{"compound": "trigonal Pt9GaSn2", "space_group": "P-3m1", "method": "PBE", "remark": "doubtful: it includes the strain energy of another functional's geometry", "ΔE_mix vs. Pm-3m Pt3Ga and Pm-3m Pt3Sn [meV atom⁻¹]": -2.155}
{"compound": "trigonal Pt9Ga2Sn", "space_group": "P-3m1", "method": "PBE", "remark": "doubtful: it includes the strain energy of another functional's geometry", "ΔE_mix vs. Pm-3m Pt3Ga and Pm-3m Pt3Sn [meV atom⁻¹]": 0.692}